Simulation summary

Hf on Si's site near the interface of pseudomorphic Si0.75Ge0.25 on Si(001) (d = 2.1 Å from interface 1 into Si0.75Ge0.25, NN: 4 Si) was studied in HSE06 (remark: one site in one model), where its total spin magnetization in charge state 0 equals 0.00 μB, its shortest bond length of the Hf atom, to Si, charge state 0 equals 2.591 Å and its net atomic charge on the Hf atom from IAO population analysis, charge state 0 equals 0.92 e.
oxygen interstitial close to the amorphous Al2O3/amorphous InGaZnO4 interface (5.0 Å deep in the amorphous Al2O3 measured from interface #2, number of bonds: 1 to O for charge +2 e, 3 to Al for charge -2 e) was studied in HSE06 (remark: one site in one model; its depth differs with its charge), where its total spin magnetization in charge state +2 equals 2 μB, its d_min of the O atom (bond to O, q = +2) equals 1.195 Å, its net atomic charge on the O atom from IAO population analysis, charge state +2 equals 0.07 e and its peak single-atom spin from Hirshfeld population analysis, on O, in the +2 charge state equals 0.92 μB.